DFT results

4H-SiC (space group P63mc), Al on Si's site, 4H polytype, hexagonal (h) Si site, charge -1, no free-carrier scattering, 1e20 defects/cm³ by PBEsol (partly with r²SCAN force constants) + T-matrix and Boltzmann transport (remark: the same calculation in r2SCAN missed its lab check on dopants that give free carriers; the defect's scattering is probably a little low) => in-plane (⊥ c) lattice thermal conductivity at room temperature 403 W m-1 K-1, lattice thermal conductivity along the c axis at room temperature 336 W m-1 K-1
wurtzite AlN (space group P63mc), Cl on N's site, charge +2, no free-carrier scattering, averaged over directions by r²SCAN + T-matrix and Boltzmann transport (remark: this method missed its lab check on dopants that give free carriers; the defect's scattering is probably a little low) => lattice thermal conductivity (LTC) with 1 × 10^17 defects/cm^3 at room temperature 344 W m-1 K-1, lattice thermal conductivity κ$_L$ (300 K, 1e18 defects/cm³) 337 W m-1 K-1, 300 K lattice thermal conductivity at a defect density of 1E19 cm-3 291 W m-1 K-1, lattice thermal conductivity κ$_L$ (300 K, 1e20 defects/cm³) 170 W m-1 K-1, phonon heat conductivity for 1 × 10²¹ defects per cubic centimeter at room temperature 72.3 W m-1 K-1
carbon (space group No. 227), substitutional Cu (Cu$_{C}$), q = -1, S = 2/2, without phonon–carrier scattering, n$_{def}$ = 1×10²⁰ cm⁻³ by PBEsol (partly with r²SCAN force constants) + T-matrix and Boltzmann transport (remark: the same calculation in r2SCAN missed its lab check on dopants that give free carriers; leaves out scattering by the defect's spin or reorientation; rough, as its spin state depends on the k-points) => lattice thermal conductivity κ$_L$ at room temperature in the mass-only approximation for defect scattering 643 W m-1 K-1, phonon thermal conductivity at room temperature with defect-induced force-constant changes but no mass difference 470 W m-1 K-1
IGZO (space group No. 160), substitutional As impurity at the Zn site (As$_{Zn}$), ordered approximant, net defect charge +1 e, 1×10²⁶ defects/m³, e-ph scattering omitted by PBEsol (partly with r²SCAN force constants) + T-matrix and Boltzmann transport (remark: the same calculation in r2SCAN missed its lab check on dopants that give free carriers; the defect's scattering is probably a little low; the real, disordered material conducts heat much less well; rough, as it relaxed to another structure than r2SCAN's; that move may be an artifact of one k-point) => in-plane (⊥ c) lattice thermal conductivity at room temperature 15.4 W m-1 K-1, lattice thermal conductivity along the c axis at room temperature 11.5 W m-1 K-1
alpha-Al2O3 (space group R-3c), interstitial Fe, charge +2, no free-carrier scattering, averaged over directions by HSE06 (partly with r²SCAN force constants) + T-matrix and Boltzmann transport (remark: the same calculation in r2SCAN missed its lab check on dopants that give free carriers; the defect's scattering is probably a little low) => lattice thermal conductivity (LTC) with 1 × 10^17 defects/cm^3 at room temperature 37.3 W m-1 K-1, lattice thermal conductivity κ$_L$ (300 K, 1e18 defects/cm³) 37.2 W m-1 K-1, 300 K lattice thermal conductivity at a defect density of 1E19 cm-3 36.2 W m-1 K-1, lattice thermal conductivity κ$_L$ (300 K, 1e20 defects/cm³) 29.7 W m-1 K-1, phonon heat conductivity for 1 × 10²¹ defects per cubic centimeter at room temperature 16.1 W m-1 K-1